Formula & Space group & Method & Cell volume per atom [Å3/atom] \\
\hline
Ca$_{2}$LaYGa$_{4}$Ge$_{4}$ & C2/m & r2SCAN & 22.7 \\